DFT results

According to HSE06 on r2SCAN geometries, an O atom (bonded to 1 In and 2 Ga at 1.86 to 2.13 Å) in underdense amorphous InGaZnO4 of density 5.53 g/cm³ (non-defective cell, melt-quench realization 4) (remark: such values missed their lab check; a learned potential made the glass) has a ¹⁷O quadrupole coupling constant (C_Q) of 6.62 MHz.